First-principles data

Crystal  Symmetry  Case  Functional  Remark  Work function Φ [eV]
Ni$_3$In (10$\bar{1}$0) surface  P6$_3$/mmc  9.1 Å film  HSE  doubtful  4.29
MgAuIn  -  (110) slab, about 9 Å thick  vdW-DF3-opt1  -  4.27